Simulation summary

Crystal	Space group	Method	Remark	Energy of mixing from MgWO4 and MgTeO4 in the P2/c structure [meV/atom]
Mg₂WTeO₈	#3	BEEF-vdW	doubtful: it includes the strain energy of another functional's geometry	-3.043
Mg4WTe3O16	C2	PBEsol	-	-2.933